Computed values

| Formula | Symmetry | Method | Result |
|---|---|---|---|
| VNbRbCsN4 | F-43m, no. 216 | r²SCAN | modulus of rigidity (Hill average) 37.90 GPa; Young's modulus E in the Hill approximation 101.9 GPa; elastic stiffness coefficient c11 140.5 GPa; elastic stiffness coefficient c12 92.87 GPa; elastic stiffness coefficient c44 51.77 GPa; Poisson's ratio from the Hill-averaged bulk and shear moduli 0.344 |
| Mg6Te5Se | C2/m, no. 12 | HSE06 | modulus of rigidity (Hill average) 34.76 GPa; Young's modulus E in the Hill approximation 85.37 GPa; MgSe–MgTe mixing energy (Fm-3m endmembers as reference) 14.26 meV/atom; Poisson's ratio from the Hill-averaged bulk and shear moduli 0.228; isotropic aggregate V_P 4.555 km s⁻¹; transverse sound velocity v_t of the polycrystalline aggregate 2.704 km s⁻¹ |
| W4C3 | R-3m, no. 166 | PET-OMat-S (machine-learned potential) | modulus of rigidity (Hill average) 154.1 GPa; Young's modulus E in the Hill approximation 398.7 GPa; elastic stiffness coefficient c11 502.8 GPa; elastic stiffness coefficient c12 177.9 GPa; elastic stiffness coefficient c13 251.1 GPa; elastic stiffness coefficient c33 559.1 GPa |
| Ta8Sc | I4/mmm, no. 139 | PET-OMAD-S (machine-learned potential) | modulus of rigidity (Hill average) 21.35 GPa; Young's modulus E in the Hill approximation 61.12 GPa; elastic stiffness coefficient c11 164.5 GPa; elastic stiffness coefficient c12 143.3 GPa; elastic stiffness coefficient c13 134.5 GPa; elastic stiffness coefficient c33 180.1 GPa |